{"compound": "ZrPt5Ga2", "space_group": "I4/mmm, no. 139", "method": "r2SCAN", "net spin moment [μ_B/atom]": 0.0}
{"compound": "CeRhSb", "space_group": "Pnma, no. 62", "method": "r2SCAN", "net spin moment [μ_B/atom]": 0.0}